Computed values

Formula	Case	Functional	Remark	Result
the gas-phase abstraction WH2Cp2 + Br → WHCp2 + HBr	-	ωB97M-V//ωB97X-D3(BJ)	this method missed its lab check on activation energies; the saddle lies below the separated products; strong spin-orbit coupling is left out	ΔH‡ (298 K, doublet path, vs. separated reactants) -80.5 kJ mol⁻¹
protolytic elimination of HF from PtF6 + H2O2 to form Pt(OOH)F5 in the gas phase	-	ωB97M-V//ωB97X-D3(BJ)	this method missed its lab check on activation energies; strong spin-orbit coupling is left out	activation enthalpy ΔH‡ at 298 K for the triplet pathway from isolated reactants -123.3 kJ mol⁻¹
protolytic elimination of HCl from SiCl3OCH3 + CH3OH to form SiCl2(OCH3)2 in the gas phase	-	r2SCAN-D4//ωB97X-D3(BJ)	the same calculation in ωB97M-V missed its lab check on activation energies	activation enthalpy at 298 K relative to the separated reactants on the singlet surface 50.8 kJ mol⁻¹
vapor-phase conversion of InH2F and SiH4 into InH3 and SiH3F by exchange of ligands	-	PW6B95-D3(BJ)//ωB97X-D3(BJ)	not checked against measurements	activation enthalpy at 298 K relative to the separated reactants on the singlet surface -0.9 kJ mol⁻¹
the gas-phase reaction MoH2Cp2 + SiH(NH2)3 → MoH3Cp + Si(NH2)3(cyclo[CHCHCHCHCH])	second reactant: a molecular model of a hydride on nitride; surface modeled: silicon nitride	r2SCAN-D4//ωB97X-D3(BJ)	not checked against measurements; the saddle lies below the separated products; another of the model's groups binds in the highest saddle, which may lie too low	activation enthalpy at 298 K relative to the separated reactants on the singlet surface 193.4 kJ mol⁻¹
vapor-phase oxidative addition (OA) step Mo(CH2CHCHCH2)2 + H2O → MoH(CH2CHCHCH2)2(OH)	-	r2SCAN-D4//ωB97X-D3(BJ)	the same calculation in ωB97M-V missed its lab check on activation energies	activation enthalpy ΔH‡ at 298 K for the triplet pathway from isolated reactants 77.0 kJ mol⁻¹
gas-phase formation of Nb(SiHCl2)I4 and HI from NbI5 and SiH2Cl2 by silylation	-	PBE0-D3(BJ)//ωB97X-D3(BJ)	not checked against measurements	activation enthalpy at 298 K relative to the separated reactants on the singlet surface 71.2 kJ mol⁻¹
the gas-phase protolysis Pt(CH3)2(CO)2 + HCOOH → Pt(HCOO)(CH3)(CO)2 + CH4	-	r2SCAN-D4//ωB97X-D3(BJ)	the same calculation in ωB97M-V missed its lab check on activation energies	activation enthalpy at 298 K relative to the separated reactants on the singlet surface 90.6 kJ mol⁻¹